| crystal | symmetry | case | theory | remark | result |
|---|---|---|---|---|---|
| V$_4$W | R$\bar{3}$m | - | PBEsol | - | resistivity times mean free path, ρλ (in the basal plane) 4.448 10⁻¹⁶ Ω m²; resistivity times mean free path, ρλ (along c) 5.446 10⁻¹⁶ Ω m²; Poisson's ratio (Hill average) 0.388; longitudinal speed of sound in a polycrystal 5.515 km/s; transverse speed of sound in a polycrystal 2.364 km/s; elastic Debye temperature 334.1 K |
| MoVN | P3m1 | - | PBEsol | - | resistivity times mean free path, ρλ (in the basal plane) 7.126 10⁻¹⁶ Ω m²; resistivity times mean free path, ρλ (along c) 5.601 10⁻¹⁶ Ω m² |
| AuPd2Sn | P4/mmm | - | N12 | doubtful: it relaxed to a cell whose proportions differ from the given one's by over 8% | resistivity times mean free path, ρλ (in the basal plane) 10.52 10⁻¹⁶ Ω m²; resistivity times mean free path, ρλ (along c) 12.68 10⁻¹⁶ Ω m² |
| Ni$_2$GaSb | P$\bar{6}$m2 | at the lattice parameters of Ni$_2$SnSb | r²SCAN | - | resistivity times mean free path, ρλ (in the basal plane) 7.318 10⁻¹⁶ Ω m²; resistivity times mean free path, ρλ (along c) 17.09 10⁻¹⁶ Ω m² |
| Co$_2$SnGe$_2$ | P$\bar{3}$m1 | - | PBEsol | - | resistivity times mean free path, ρλ (in the basal plane) 26.45 10⁻¹⁶ Ω m²; resistivity times mean free path, ρλ (along c) 12.06 10⁻¹⁶ Ω m²; Poisson's ratio (Hill average) 0.358; longitudinal speed of sound in a polycrystal 4.803 km/s; transverse speed of sound in a polycrystal 2.257 km/s; elastic Debye temperature 306.6 K |
| V$_2$Ta$_3$ | R$\bar{3}$m | - | PBEsol | - | resistivity times mean free path, ρλ (in the basal plane) 5.968 10⁻¹⁶ Ω m²; resistivity times mean free path, ρλ (along c) 5.226 10⁻¹⁶ Ω m²; Poisson's ratio (Hill average) 0.377; longitudinal speed of sound in a polycrystal 4.496 km/s; transverse speed of sound in a polycrystal 1.997 km/s; elastic Debye temperature 267.2 K |
| AgCd | P4/mmm | - | LDA (VWN) | - | resistivity times mean free path, ρλ (in the basal plane) 8.870 10⁻¹⁶ Ω m²; resistivity times mean free path, ρλ (along c) 8.931 10⁻¹⁶ Ω m² |
| Ba$_2$SrNa | Cmmm | - | PBEsol | doubtful: it relaxed to a cell whose proportions differ from the given one's by over 8% | resistivity times mean free path, ρλ (in the basal plane) 23.84 10⁻¹⁶ Ω m²; resistivity times mean free path, ρλ (along c) 30.34 10⁻¹⁶ Ω m² |